Crystal & Case & Method & Remark & log10 of an upper bound on the high-pressure rate constant in s⁻¹ at 200 °C & log10 of an upper bound on the high-pressure rate constant in s⁻¹ at 300 °C & log10 of an upper bound on the high-pressure rate constant in s⁻¹ at 400 °C \\
\hline
gas-phase reaction W(C6H6)(CO)3 → W(CO)3 + C6H6 & - & a collision-limit estimate on CCSD(T)//PBE0-D3(BJ) & not checked against measurements & -17.9 & -11.5 & -7.1 \\
gas-phase reaction Ca(guan)2 → Ca(guan) + guan & guan: N,N'-diisopropyl-2-dimethylamidoguanidinato & a collision-limit estimate on r2SCAN-D4//PBE0-D3(BJ) & not checked against measurements & -22.5 & -14.8 & -9.4 \\
gas-phase reaction Cu(thd)2 → Cu(thd) + thd & thd: 2,2,6,6-tetramethyl-3,5-heptanedionato & a collision-limit estimate on ωB97M-V//PBE0-D3(BJ) & not checked against measurements & -12.9 & -6.8 & -2.6 \\
gas-phase reaction YCp2(tBu) → YCp2 + tBu & - & a collision-limit estimate on PBE0-D3(BJ) & not checked against measurements & -4.1 & 0.2 & 3.2 \\
gas-phase reaction SiMe3Et → SiMe3 + Et & - & a collision-limit estimate on CCSD(T)//PBE0-D3(BJ) & not checked against measurements & -20.9 & -13.8 & -8.9 \\
gas-phase reaction ZnMeF → ZnMe + F & - & a collision-limit estimate on CCSD(T)//PBE0-D3(BJ) & not checked against measurements & -43.1 & -32.6 & -25.3 \\
gas-phase reaction [Mo(OMe)4]2 → 2 Mo(OMe)4 & - & a collision-limit estimate on ωB97M-V//PBE0-D3(BJ) & not checked against measurements; spin-contaminated; a ground state's spin is unsure & -1.3 & 2.2 & 4.5 \\
the gas-phase reaction Ge(SiCl3)Cl3 → GeCl3 + SiCl3 & - & a collision-limit estimate on CCSD(T)//PBE0-D3(BJ) & not checked against measurements & -12.6 & -6.9 & -2.9 \\
gas-phase reaction Si(tBu)4 → Si(tBu)3 + tBu & - & a collision-limit estimate on r2SCAN-D4//PBE0-D3(BJ) & not checked against measurements & -4.1 & 0.5 & 3.7 \\
gas-phase reaction Nb(NtBu)(NH2)3 → Nb(NtBu)(NH2)2 + NH2 & - & a collision-limit estimate on PBE0-D3(BJ) & not checked against measurements & -23.6 & -16.2 & -11.1 \\
gas-phase reaction TeCl(NEtMe) → TeCl + NEtMe & - & a collision-limit estimate on CCSD(T)//PBE0-D3(BJ) & not checked against measurements; spin-orbit coupling is treated only roughly & -3.3 & 0.5 & 3.2 \\
the gas-phase reaction Sn(CF3)4 → Sn(CF3)3 + CF3 & - & a collision-limit estimate on ωB97M(2)//PBE0-D3(BJ) & not checked against measurements & -8.6 & -3.6 & -0.1 \\